DFT results

Compound  Space group  System  Theory  Result
BaYAgS2Se  Cmcm  Sb substituting for Se, 1 in 6  PET-OMat-S (machine-learned potential)  energy of substitution 2.7 eV
CaPdF4  I4/mcm  Sr substituting for Ca, 1 in 4  vdW-DF-C09  calculated maximum bandgap in the neighbourhood of the Fermi energy 2.438 eV; calculated ε(lowest unoccupied) − ε(highest occupied) 0.906 eV
FeSb2O6  -  (100) thin film, ≈9-Å-thick layer  LDA  density of states N(E) averaged over approximately EF ± 0.2 eV 0.289 states/eV per atom; spin polarisation of the electronic states near the Fermi level -62.54 %; highest spin moment of any atom 3.665 μB
cubic ZrFeRhGa  F-43m  (110)-oriented surface, 6.5-Å-thick slab  r2SCAN  mean distance to the closest neighbouring atom 2.600 Å; vertical distance between the film's topmost and bottommost nuclei 4.520 Å; separation of the closest pair of atoms 2.575 Å